Relaxed structures from a DFT study of Au on B's site at the B core of the 30° Shockley partial in BAs (F-43m)

They can include metastable forms and reference structures, such as a clean host or a free molecule. Learned potentials proposed many of the starting structures, and made any amorphous part.

The defect in the perfect supercell (As288AuB287, charge +1, net moment 1 μB), relaxed in r2SCAN:
576
Lattice="17.5808 -16.5754 0 17.5808 16.5754 0 0 0 13.5337" pbc="T T T"
As 17.584 -14.498 0.001
B 19.535 -13.816 0.001
As 13.676 -11.73 0.001
As 19.528 -11.745 0.003
B 21.478 -11.063 0.003
B 15.629 -11.044 0.001
As 9.767 -8.974 -0.001
As 15.625 -8.974 0.001
As 21.469 -8.991 0.007
B 11.72 -8.285 0
B 17.578 -8.286 0.002
B 23.419 -8.31 0.008
As 11.72 -6.214 0
As 17.576 -6.215 0.001
As 23.388 -6.232 0.027
B 25.334 -5.553 0.032
B 7.815 -5.525 -0.001
B 13.673 -5.524 0.001
B 19.527 -5.526 0.003
As 7.815 -3.454 0
As 13.675 -3.453 0
As 19.535 -3.454 0.001
As 31.265 -3.43 0.002
B 3.91 -2.764 -0.001
B 9.768 -2.765 0
B 15.628 -2.763 0.001
B 21.489 -2.765 0
B 27.359 -2.727 0.011
As 3.908 -0.694 0
As 9.768 -0.694 0.001
As 15.629 -0.692 0
As 21.49 -0.692 0
As 33.22 -0.675 0
As 27.351 -0.65 0.01
B 0.009 0.005 0.001
B 5.861 -0.007 0.001
B 11.721 -0.004 0.001
B 17.582 -0.001 0
B 29.316 0.023 0
As 5.856 2.061 0.001
As 11.72 2.067 0.001
As 17.582 2.071 0
As 23.443 2.072 -0.001
As 29.307 2.093 0.001
B 7.811 2.748 0.004
B 13.673 2.758 0
B 19.535 2.762 0
B 25.394 2.769 -0.001
B 31.263 2.777 0
As 7.802 4.814 0.004
As 13.673 4.83 0.001
As 19.535 4.834 -0.001
B 9.759 5.507 0.007
B 15.626 5.524 0.001
B 21.488 5.525 -0.001
B 27.347 5.53 -0.001
As 9.746 7.575 0.01
As 15.627 7.596 0
As 21.488 7.597 -0.001
B 11.715 8.247 0.028
B 17.58 8.289 0
B 23.441 8.289 -0.001
As 23.443 10.36 -0.001
B 13.699 11.063 0.016
B 15.638 13.823 0
As 11.824 10.275 0.231
B 16.606 -13.809 1.692
As 16.602 -11.738 1.693
As 22.459 -11.749 1.695
B 18.554 -11.051 1.694
B 12.697 -11.043 1.692
As 12.696 -8.973 1.692
As 18.549 -8.981 1.695
As 24.406 -8.991 1.698
B 8.79 -8.286 1.691
B 14.649 -8.285 1.693
B 20.499 -8.292 1.698
As 8.791 -6.215 1.691
As 14.648 -6.214 1.693
As 20.489 -6.22 1.702
As 26.361 -6.232 1.702
B 10.744 -5.525 1.692
B 16.601 -5.524 1.694
B 22.431 -5.53 1.712
As 4.886 -3.454 1.691
As 10.745 -3.454 1.692
As 16.605 -3.453 1.693
As 22.465 -3.457 1.691
As 28.337 -3.446 1.693
B 6.839 -2.766 1.692
B 12.698 -2.764 1.692
B 18.558 -2.763 1.692
B 24.428 -2.77 1.683
B 30.286 -2.751 1.693
As 0.983 -0.688 1.692
As 6.838 -0.696 1.692
As 12.699 -0.693 1.692
As 18.559 -0.691 1.692
As 24.422 -0.692 1.689
As 30.285 -0.678 1.692
B 2.935 -0.001 1.693
B 8.792 -0.007 1.694
B 14.652 -0.003 1.692
B 20.513 -0.001 1.691
B 26.368 0.021 1.701
B 32.238 0.009 1.691
As 2.931 2.07 1.693
As 8.789 2.062 1.695
As 14.652 2.068 1.692
As 20.512 2.071 1.691
As 26.371 2.088 1.694
As 32.235 2.08 1.692
B 4.883 2.756 1.694
B 10.743 2.751 1.695
B 16.605 2.761 1.692
B 22.465 2.763 1.69
B 28.326 2.774 1.693
As 10.741 4.82 1.698
As 16.605 4.833 1.692
As 22.465 4.835 1.691
As 28.324 4.844 1.692
B 6.831 5.514 1.696
B 12.698 5.497 1.703
B 18.557 5.525 1.691
B 24.417 5.529 1.691
As 12.705 7.561 1.72
As 18.559 7.596 1.69
As 24.417 7.6 1.69
B 8.78 8.274 1.7
B 14.65 8.286 1.693
B 20.512 8.288 1.691
As 14.681 10.362 1.712
As 20.514 10.359 1.69
B 16.627 11.057 1.697
B 22.467 11.05 1.69
As 16.614 13.129 1.692
B 18.566 13.816 1.691
B 28.316 -5.525 1.756
As 17.582 -14.501 3.383
B 19.535 -13.814 3.384
As 13.673 -11.736 3.383
As 19.531 -11.742 3.385
B 21.484 -11.054 3.386
B 15.626 -11.047 3.384
As 9.766 -8.974 3.383
As 15.623 -8.976 3.385
As 21.48 -8.983 3.387
B 11.719 -8.284 3.383
B 17.575 -8.287 3.386
B 23.434 -8.293 3.388
As 11.719 -6.214 3.383
As 17.572 -6.216 3.387
As 23.43 -6.221 3.389
B 7.815 -5.525 3.382
B 13.672 -5.524 3.384
B 19.521 -5.526 3.391
B 25.386 -5.53 3.388
As 7.816 -3.455 3.383
As 13.674 -3.453 3.384
As 19.534 -3.454 3.385
As 25.398 -3.457 3.38
As 31.262 -3.445 3.383
B 3.912 -2.763 3.383
B 9.769 -2.766 3.384
B 15.628 -2.763 3.384
B 21.49 -2.763 3.384
B 27.35 -2.756 3.38
As 3.911 -0.692 3.384
As 9.769 -0.695 3.384
As 15.629 -0.692 3.384
As 21.489 -0.691 3.383
As 27.35 -0.682 3.381
As 33.214 -0.685 3.382
B 0.005 0.003 3.383
B 5.863 -0.004 3.384
B 11.722 -0.006 3.385
B 17.582 -0.001 3.384
B 23.443 -0.002 3.382
B 29.304 0.008 3.382
As 5.861 2.067 3.385
As 11.722 2.064 3.386
As 17.582 2.07 3.383
As 23.442 2.072 3.382
As 29.303 2.08 3.382
B 7.814 2.755 3.386
B 13.676 2.75 3.387
B 19.535 2.762 3.383
B 25.392 2.772 3.384
B 31.256 2.768 3.383
As 7.81 4.826 3.387
As 13.679 4.819 3.392
As 19.535 4.833 3.382
As 25.393 4.842 3.383
B 9.764 5.515 3.387
B 15.628 5.521 3.385
B 21.488 5.525 3.382
B 27.346 5.531 3.383
As 9.761 7.587 3.39
As 15.632 7.594 3.386
As 21.489 7.597 3.382
B 11.715 8.279 3.393
B 17.584 8.288 3.384
B 23.441 8.29 3.382
As 11.725 10.354 3.425
As 17.595 10.36 3.387
As 23.444 10.36 3.381
B 13.677 11.057 3.387
B 19.545 11.052 3.384
As 19.541 13.123 3.383
B 15.634 13.818 3.382
B 16.605 -13.81 5.074
As 16.602 -11.739 5.075
As 22.462 -11.745 5.077
B 18.555 -11.05 5.076
B 12.696 -11.046 5.074
As 12.695 -8.975 5.075
As 18.553 -8.979 5.076
As 24.412 -8.984 5.078
B 8.789 -8.285 5.074
B 14.647 -8.285 5.076
B 20.505 -8.29 5.077
As 8.791 -6.214 5.074
As 14.646 -6.214 5.076
As 20.504 -6.218 5.077
As 26.365 -6.22 5.079
B 10.744 -5.525 5.075
B 16.597 -5.524 5.077
B 22.458 -5.527 5.078
B 28.314 -5.517 5.075
As 4.888 -3.454 5.074
As 10.745 -3.454 5.075
As 16.604 -3.453 5.076
As 22.466 -3.455 5.076
As 28.327 -3.446 5.071
B 6.841 -2.764 5.075
B 12.698 -2.765 5.076
B 18.558 -2.762 5.076
B 24.421 -2.764 5.075
B 30.281 -2.755 5.072
As 0.982 -0.688 5.074
As 6.84 -0.694 5.075
As 12.699 -0.694 5.076
As 18.559 -0.691 5.076
As 24.42 -0.691 5.074
As 30.281 -0.682 5.072
B 2.934 0 5.075
B 8.793 -0.005 5.076
B 14.653 -0.006 5.077
B 20.512 -0.001 5.075
B 26.371 0.007 5.071
B 32.235 0.006 5.073
As 2.931 2.071 5.075
As 8.791 2.066 5.077
As 14.654 2.064 5.077
As 20.512 2.071 5.075
As 26.371 2.08 5.072
As 32.233 2.077 5.074
B 4.884 2.759 5.076
B 10.744 2.755 5.077
B 16.605 2.759 5.076
B 22.465 2.762 5.074
B 28.324 2.769 5.073
As 10.742 4.826 5.078
As 16.607 4.831 5.076
As 22.465 4.835 5.074
As 28.324 4.841 5.074
B 6.834 5.52 5.077
B 12.697 5.514 5.078
B 18.559 5.524 5.075
B 24.415 5.531 5.073
As 12.7 7.586 5.079
As 18.562 7.595 5.074
As 24.417 7.601 5.074
B 8.785 8.283 5.079
B 14.65 8.288 5.075
B 20.514 8.288 5.074
As 14.663 10.361 5.072
As 20.521 10.359 5.073
B 16.615 11.055 5.073
B 22.471 11.051 5.074
As 16.612 13.127 5.072
B 18.565 13.815 5.073
As 11.728 10.358 6.726
As 17.583 -14.501 6.765
B 19.536 -13.813 6.766
As 13.673 -11.735 6.765
As 19.532 -11.742 6.767
B 21.485 -11.054 6.768
B 15.626 -11.047 6.766
As 9.766 -8.973 6.765
As 15.624 -8.976 6.766
As 21.481 -8.982 6.768
B 11.719 -8.284 6.766
B 17.576 -8.287 6.767
B 23.435 -8.293 6.768
As 11.719 -6.214 6.767
As 17.573 -6.216 6.766
As 23.433 -6.22 6.768
B 7.815 -5.525 6.767
B 13.672 -5.524 6.768
B 19.523 -5.526 6.765
B 25.389 -5.529 6.77
As 7.816 -3.455 6.767
As 13.675 -3.453 6.768
As 19.535 -3.454 6.768
As 25.399 -3.455 6.769
As 31.263 -3.444 6.76
B 3.913 -2.762 6.765
B 9.769 -2.765 6.767
B 15.628 -2.764 6.768
B 21.49 -2.763 6.768
B 27.35 -2.753 6.761
As 3.911 -0.691 6.765
As 9.769 -0.695 6.767
As 15.629 -0.693 6.769
As 21.489 -0.691 6.767
As 27.349 -0.678 6.761
As 33.214 -0.684 6.763
B 0.006 0.003 6.765
B 5.864 -0.003 6.766
B 11.722 -0.005 6.768
B 17.582 -0.001 6.768
B 23.443 -0.001 6.766
B 29.304 0.01 6.762
As 5.861 2.068 6.767
As 11.721 2.066 6.768
As 17.582 2.07 6.768
As 23.442 2.073 6.766
As 29.303 2.082 6.763
B 7.814 2.756 6.768
B 13.675 2.753 6.768
B 19.535 2.762 6.767
B 25.391 2.774 6.76
B 31.256 2.769 6.764
As 7.811 4.827 6.768
As 13.678 4.824 6.765
As 19.535 4.833 6.767
As 25.392 4.843 6.763
B 9.765 5.517 6.768
B 15.628 5.522 6.767
B 21.488 5.525 6.766
B 27.346 5.532 6.764
As 9.762 7.589 6.768
As 15.632 7.594 6.765
As 21.489 7.597 6.767
B 11.715 8.284 6.764
B 17.585 8.289 6.765
B 23.441 8.289 6.766
As 17.599 10.36 6.758
As 23.444 10.36 6.767
B 13.681 11.059 6.758
B 19.547 11.052 6.762
As 19.542 13.124 6.764
B 15.636 13.819 6.763
B 22.438 -5.529 8.447
B 28.32 -5.516 8.395
As 28.337 -3.437 8.446
B 30.288 -2.748 8.449
B 26.366 0.029 8.439
As 26.369 2.094 8.45
As 12.704 7.574 8.441
As 14.691 10.365 8.429
B 16.633 11.059 8.446
B 16.607 -13.808 8.457
As 16.603 -11.737 8.457
As 22.46 -11.748 8.459
B 18.555 -11.051 8.458
B 12.698 -11.043 8.457
As 12.696 -8.973 8.457
As 18.55 -8.98 8.458
As 24.408 -8.989 8.459
B 8.79 -8.286 8.458
B 14.649 -8.284 8.458
B 20.501 -8.292 8.457
As 8.791 -6.215 8.459
As 14.648 -6.214 8.459
As 20.493 -6.22 8.454
As 26.367 -6.228 8.458
B 10.744 -5.525 8.459
B 16.601 -5.524 8.459
As 4.886 -3.454 8.458
As 10.745 -3.454 8.459
As 16.605 -3.453 8.46
As 22.467 -3.456 8.461
B 6.839 -2.765 8.458
B 12.698 -2.764 8.46
B 18.558 -2.763 8.46
B 24.428 -2.769 8.467
As 0.985 -0.687 8.455
As 6.839 -0.695 8.458
As 12.699 -0.693 8.46
As 18.559 -0.691 8.46
As 24.422 -0.69 8.459
As 30.286 -0.675 8.452
B 2.936 0 8.457
B 8.792 -0.006 8.458
B 14.652 -0.003 8.46
B 20.513 -0.001 8.459
B 32.24 0.01 8.454
As 2.932 2.071 8.457
As 8.79 2.063 8.459
As 14.652 2.069 8.461
As 20.512 2.071 8.459
As 32.235 2.082 8.455
B 4.884 2.757 8.458
B 10.743 2.753 8.46
B 16.605 2.761 8.46
B 22.465 2.763 8.458
B 28.325 2.776 8.453
As 10.74 4.824 8.459
As 16.605 4.833 8.46
As 22.465 4.835 8.458
As 28.325 4.845 8.455
B 6.832 5.516 8.459
B 12.697 5.505 8.456
B 18.558 5.525 8.458
B 24.417 5.529 8.457
As 18.559 7.597 8.459
As 24.417 7.6 8.458
B 8.782 8.277 8.458
B 14.652 8.29 8.458
B 20.512 8.288 8.458
As 20.515 10.36 8.458
B 22.467 11.05 8.458
As 16.618 13.13 8.452
B 18.569 13.818 8.455
As 11.84 10.303 9.919
As 17.585 -14.497 10.148
B 19.536 -13.815 10.149
As 13.676 -11.728 10.148
As 19.529 -11.744 10.149
B 15.63 -11.043 10.149
As 9.767 -8.974 10.149
As 15.626 -8.973 10.15
As 21.471 -8.99 10.148
As 23.398 -6.231 10.135
B 25.352 -5.549 10.135
As 31.273 -3.425 10.138
B 3.91 -2.764 10.149
B 27.356 -2.706 10.12
As 3.908 -0.694 10.149
As 33.223 -0.673 10.146
As 27.348 -0.637 10.125
B 0.011 0.006 10.146
B 5.862 -0.006 10.15
B 29.316 0.028 10.143
As 23.443 2.073 10.149
As 29.308 2.096 10.144
B 7.812 2.75 10.149
B 25.394 2.77 10.147
B 31.264 2.778 10.147
As 25.394 4.841 10.149
B 21.488 5.525 10.15
B 27.348 5.53 10.149
As 21.488 7.597 10.15
B 11.712 8.267 10.141
B 17.581 8.289 10.149
B 23.441 8.289 10.149
As 17.586 10.361 10.149
As 23.443 10.36 10.15
B 13.715 11.069 10.121
As 19.538 13.123 10.149
B 15.643 13.827 10.143
B 21.479 -11.062 10.15
B 11.72 -8.285 10.15
B 17.579 -8.286 10.151
B 23.423 -8.309 10.15
As 11.72 -6.214 10.15
As 17.576 -6.215 10.151
B 7.815 -5.525 10.15
B 13.673 -5.524 10.151
B 19.528 -5.526 10.151
As 7.815 -3.454 10.15
As 13.675 -3.453 10.151
As 19.535 -3.454 10.151
As 25.413 -3.464 10.165
B 9.768 -2.765 10.151
B 15.628 -2.763 10.151
B 21.49 -2.764 10.152
As 9.768 -0.694 10.151
As 15.629 -0.692 10.152
As 21.49 -0.692 10.151
B 11.721 -0.004 10.152
B 17.582 -0.001 10.151
B 23.444 0 10.15
As 5.857 2.062 10.15
As 11.72 2.068 10.152
As 17.582 2.071 10.151
B 13.673 2.759 10.153
B 19.535 2.762 10.15
As 7.803 4.817 10.151
As 13.673 4.831 10.153
As 19.535 4.834 10.15
B 9.76 5.512 10.15
B 15.626 5.525 10.151
As 9.747 7.583 10.151
As 15.628 7.597 10.151
B 19.538 11.052 10.15
B 16.621 -13.791 11.841
As 22.436 -11.779 11.844
As 16.61 -11.727 11.842
B 12.698 -11.044 11.841
B 18.56 -11.045 11.843
As 24.349 -9.071 11.847
As 12.696 -8.973 11.842
As 18.554 -8.976 11.843
B 8.79 -8.286 11.841
B 14.65 -8.285 11.842
B 20.506 -8.29 11.844
As 8.791 -6.215 11.841
As 14.649 -6.214 11.842
As 20.501 -6.219 11.844
B 10.744 -5.525 11.842
B 16.601 -5.524 11.843
B 22.453 -5.53 11.845
Au 28.232 -5.471 11.842
As 4.886 -3.454 11.841
As 10.745 -3.454 11.842
As 16.605 -3.453 11.843
As 22.467 -3.457 11.843
As 28.427 -3.125 11.821
B 6.839 -2.765 11.842
B 12.698 -2.764 11.843
B 18.558 -2.763 11.843
B 24.423 -2.766 11.842
B 30.369 -2.635 11.835
As 0.978 -0.692 11.841
As 6.838 -0.694 11.842
As 12.698 -0.693 11.843
As 18.559 -0.691 11.842
As 24.423 -0.691 11.841
As 30.342 -0.596 11.837
B 2.929 -0.009 11.841
B 8.792 -0.005 11.843
B 14.652 -0.002 11.843
B 20.513 -0.001 11.842
B 26.373 0.011 11.838
B 32.278 0.059 11.839
As 2.922 2.058 11.842
As 8.789 2.065 11.843
As 14.652 2.069 11.843
As 20.512 2.071 11.842
As 26.373 2.085 11.84
As 32.256 2.111 11.84
B 4.869 2.737 11.843
B 10.742 2.757 11.844
B 16.604 2.762 11.842
B 22.465 2.763 11.841
B 28.328 2.772 11.84
As 10.739 4.83 11.845
As 16.604 4.834 11.843
As 22.465 4.835 11.841
As 28.325 4.843 11.841
B 6.796 5.461 11.845
B 12.691 5.526 11.844
B 18.557 5.525 11.842
B 24.417 5.529 11.841
As 12.695 7.603 11.846
As 18.558 7.597 11.841
As 24.417 7.6 11.841
B 8.694 8.16 11.849
B 14.648 8.29 11.842
B 20.511 8.288 11.841
As 14.646 10.36 11.839
As 20.514 10.36 11.841
B 16.601 11.054 11.84
B 22.467 11.05 11.841
As 16.607 13.126 11.839
B 18.56 13.812 11.841
As 26.083 -6.417 11.859
As 25.41 -3.469 13.518
B 23.444 -0.001 13.532
As 25.394 4.84 13.532
As 17.584 10.361 13.532
B 19.537 11.051 13.532
As 19.537 13.122 13.532
